PdPS (palladium phosphide sulfide) (P21/c) by r2SCAN -> static εr 16
AgFe2GaTe4 (I-42m) by r2SCAN+rVV10 -> CBM effective mass 1.13 m_0